Crystal & Symmetry & Theory & Result \\
\hline
orthorhombic CsCdP3O9 & #62 & r2SCAN shifted to the HSE06 gap & refractive index at long wavelengths 1.55; electronic permittivity 2.41; refractive index at 589 nm 1.56; birefringence at long wavelengths 0.016; birefringence at 589 nm 0.016; Abbe number 76 \\
trigonal Sr3Fe2TeO9 & #165 & r2SCAN+U shifted to the HSE06 gap & refractive index at long wavelengths 2.05; electronic permittivity 4.20; refractive index at 589 nm 2.12; birefringence at long wavelengths 0.028; birefringence at 589 nm 0.034; Abbe number 21 \\
triclinic Hg2SnBr6 & #2 & r2SCAN+rVV10 shifted to the HSE06 gap & refractive index at long wavelengths 2.21; electronic permittivity 4.91; refractive index at 589 nm 2.38; birefringence at long wavelengths 0.190; birefringence at 589 nm 0.185; onset of direct absorption at 1 per μm 2.63 eV \\
triclinic InCSO3F3 & #2 & r2SCAN+rVV10 shifted to the HSE06 gap & refractive index at long wavelengths 1.67; electronic permittivity 2.80; refractive index at 589 nm 1.71; birefringence at long wavelengths 0.031; birefringence at 589 nm 0.035; Abbe number 29 \\